According to PBEsol on HSE06 geometries, a pair made of interstitial O and a substitutional Hf impurity at the Zr site in m-O₂Zr (charge -1, spin 1/2, about C1 symmetry, nucleus: Zr with 8 O at 2.07 to 2.36 Å, 2.21 Å from the atom with the most spin) (remark: this charge is never the stable one) has an e²qQ/h (⁹¹Zr) of 15.3 MHz and a net spin within the atom's Voronoi cell of -0.010 electrons.